DFT results

Formula; Symmetry; System; Theory; Remark; Result; experimental value
RhCu5; R32; neutral Rh vacancy, 24-atom cell, Cu-rich; HSE06; doubtful: it includes the strain energy of another functional's geometry; formation energy 0.91 eV; -
monoclinic PdRh2MgB; P2/m; Au at the Pd position, substitution level 1/6; HSE12s; -; density of states within about 0.4 eV of the Fermi level 0.582 states/eV per atom; -
tetragonal AuZr3(110) surface; P4/mmm; 6.8 Å thick; HISS+SOC; doubtful: it includes the strain energy of another functional's geometry; surface energy 1.69 J/m²; -
tetragonal CoMn3; P4/mmm; Ni at the Co position, substitution level 1/8; r²SCAN+rVV10; doubtful: it relaxed to a cell whose proportions differ from the given one's by over 8%; "density of states within about 0.4 eV of the Fermi level 0.716 states/eV per atom; spin polarisation near the Fermi level -48.70 %; net spin moment of the cell 102.5 μB; largest spin moment on one atom 4.006 μB"; -
tetragonal TiCs2ClBr5(100) surface; I4mm; 11.2 Å thick; PBEsol; -; surface energy 0.09 J/m²; -
high-pressure UO3; -; P at the O position (site 1 of 3), substitution level 1/24; MACE-MPA-0 (machine-learned potential); -; substitution energy 4.12 eV; -
hexagonal CuSrSb; P63/mmc; -; LAK; -; density of states within about 0.4 eV of the Fermi level 0.181 states/eV per atom; -
orthorhombic Nb2TiSi6; C222; -; PET-OMat-S (machine-learned potential); without LO-TO splitting; highest zone-center phonon 390 cm⁻¹; -
tetragonal Ni2PtCo(100) surface; I4/mmm; 5.4 Å thick; r2SCAN; -; "spin polarisation near the Fermi level -67.37 %; largest spin moment on one atom 2.141 μB"; -
monoclinic Co6Cr2MnGe3; C2/m; -; PBEsol; -; "density 8.820 g/cm³; mean distance to the nearest neighbour 2.456 Å; lattice constant a 8.121 Å; lattice constant b 5.568 Å; lattice constant c 6.306 Å; β of the conventional cell 105.3 °"; -
monoclinic AlNaSe2; C2/m; neutral Al vacancy, 32-site supercell, all Δμ = 0 relative to the elemental phases; PBEsol; -; formation energy 4.53 eV; -
tetragonal Ru3Ti5(110) surface; P4/mmm; 4.3 Å thick; r²SCAN+SOC; -; work function 4.24 eV; -
tetragonal Au4RuSc5(110) surface; P4/mmm; 9.3 Å thick; r2SCAN; -; "mean distance to the nearest neighbour 2.782 Å; distance between the film's outermost nuclei 7.400 Å; shortest distance between two atoms 2.606 Å"; -
orthorhombic CaGe2O5; -; In at the Ge position (6-fold site), substitution level 1/8; r²SCAN+D3(BJ); -; "net spin moment of the cell 1 μB; largest spin moment on one atom 0.240 μB"; -
rhombohedral RuCa3NaO6; R-3c; Mn at the Ru position, substitution level 1/4; PBEsol; not the ground state; "calculated widest gap near the Fermi level 0.348 eV; calculated gap between filled and empty levels 0.000 eV"; -
Ba2Pd4AuGe3; P-4m2; Zn substituting for Au, 1 in 4; r2SCAN; -; density of states within about 0.4 eV of the Fermi level 0.501 states/eV per atom; -
Au6AgSn5; Pm; Zn substituting for Ag, 1 in 4; r2SCAN; -; "lattice constant a 4.208 Å; lattice constant b 5.665 Å; lattice constant c 11.41 Å; mean distance from the doped site to its 6 nearest neighbours 2.714 Å; change in volume per atom -0.286 %"; -
tetragonal Au2MgCaBa; I-4m2; -; OFR2; -; density of states within about 0.4 eV of the Fermi level 0.628 states/eV per atom; -
Ba3Mg2; P4/mmm; (110) surface, 9.1 Å film; r²SCAN+SOC; -; density of states within about 0.2 eV of the Fermi level 1.274 states/eV per atom; -
monoclinic Zn6HgCdTe7Se; Cm; -; r2SCAN; -; "density 5.917 g/cm³; mean distance to the nearest neighbour 2.629 Å; lattice constant a 29.76 Å; lattice constant b 4.349 Å; lattice constant c 7.519 Å; β of the conventional cell 104.6 °"; -
tetragonal Mo8Ta; I4/mmm; -; PET-MAD-S 1.6 (machine-learned potential); -; volume 16.0 Å³ per atom; -
monoclinic NiY2Si2(010) surface; C2/m; 8.3 Å thick; vdW-DF3-opt2; doubtful: it includes the strain energy of another functional's geometry; surface energy 1.84 J/m²; -
V5Cu; C2/m; -; r2SCAN; -; density of states within about 0.4 eV of the Fermi level 1.119 states/eV per atom; -
TiAl3-type InPd3; I4/mmm; Ni at the Pd position (site 1 of 2), substitution level 1/24; r2SCAN; -; density of states within about 0.4 eV of the Fermi level 0.537 states/eV per atom; -
HfPt2Ni; P4/mmm; Fe substituting for Hf, 1 in 8; r2SCAN; -; "density of states within about 0.4 eV of the Fermi level 0.345 states/eV per atom; spin polarisation near the Fermi level -28.86 %; net spin moment of the cell 4.91 μB; largest spin moment on one atom 3.650 μB"; -
monoclinic Cd6Mg2S3Se5; Cm; Au at the Mg position (site 1 of 2), substitution level 1/4; HSE06; doubtful: a hybrid seldom loses a moment, so this one has probably kept a false state from its start; "calculated widest gap near the Fermi level 1.552 eV; calculated gap between filled and empty levels 0.000 eV; net spin moment of the cell 0.000 μB; largest spin moment on one atom 0.000 μB"; -
orthorhombic Zn3Hg3S4Se2; Pmm2; -; AK13; -; "calculated widest gap near the Fermi level 1.112 eV; calculated gap between filled and empty levels 1.112 eV"; -
monoclinic AgNCO; P21/m; Se at the C position, substitution level 1/8; HSE06; -; "calculated widest gap near the Fermi level 2.127 eV; calculated gap between filled and empty levels 2.117 eV"; -
hexagonal SnAu6Pd; P-6m2; Sb at the Sn position, substitution level 1/6; r²SCAN+rVV10; -; density of states within about 0.4 eV of the Fermi level 0.308 states/eV per atom; -
CoPd; P-6m2; -; TASK; -; magnetic moment 1.15 μB per atom; CoPd (Fm-3m): saturation moment per atom = 1.16 μB (extrapolated to 0 K and infinite field, magnetic induction)
tetragonal CoRh2Mo; I4/mmm; -; PBEsol; -; bulk modulus 278 GPa; -
HfCo2B2; I4/mmm; -; SevenNet-0 (machine-learned potential); -; lowest optical phonon at the zone centre (negative if imaginary) 120.4 cm⁻¹; -